DFT results

Calculations on the (011) surface plane of KP [P212121, no. 19] (top layer K, then K and K) with r2SCAN+rVV10 yield a lowest empty surface level below the bottom of the conduction band of 0.38 eV and a direction-averaged surface stress (tensile positive) of 0.4 N/m.

Calculations on a substitutional phosphorus impurity at the silicon site (P_Si) in Sr3Ta6Si4O26 [P-62m, no. 189] with DD-RSH-CAM (remark: further charges may be stable) yield an ε(+/−) − E_v of 6.11 eV and an E_c − ε(+/−) of 0.26 eV.

Calculations on an oxygen vacancy (V_O) in ZnGaAlO4 [Imma, no. 74] (8i site at (0.23, 0.25, 0.02), under the growth conditions most favorable for the defect) with r2SCAN with HSE06 band edges (remark: further charges may be stable) yield a formation energy with the Fermi level at midgap of 1.28 eV.

With DFT-r2SCAN, we obtain for the (001) surface of Ti2Pt2GaBi [I-42d] (ending in half a plane of Pt over Ti) an E_vac − E_F of 4.07 eV.